Task: estimate the r²SCAN+SOC result for Al3AsInSb3 (P1, #1) (remark: doubtful: it includes the strain energy of another functional's geometry).
Answer: energy of mixing from InAl3Sb4 and InAl3As4 in the Cm structure 19.70 meV/atom